First-principles data

At the r2SCAN on r2SCAN+rVV10 geometries level, a freestanding (100)-oriented antipolar Pbca Hf₀.₅Zr₀.₅O₂ thin film with a thickness of 6 cation layers (indexed using lattice parameters 10.0, 5.2 and 5.1 Å, alternating planes of hafnium and zirconium, uptake of 1 HF per 27 Å² cell on each face) (remark: not checked against measurements) shows a specific surface energy (mean of both faces, relative to the crystal and free HF at 0 K) of 0.54 J/m^2, an E_rel w.r.t. monoclinic P21/c bulk and HF(g) at 0 K of 190.3 meV per cation and a ΔE_bulk of the parent phase relative to the m-phase (P21/c) of 40.9 meV per cation.